Calculated properties

HSE06 predicts that RuCo₂IrRh₂Al₆ in Pmm2 (Pmm2 order with 17% unlike pairs) (remark: doubtful: it includes the strain energy of another functional's geometry) has a total energy with respect to the Pmm2 configuration with 33% unlike-atom pairs of -35.91 meV atom⁻¹.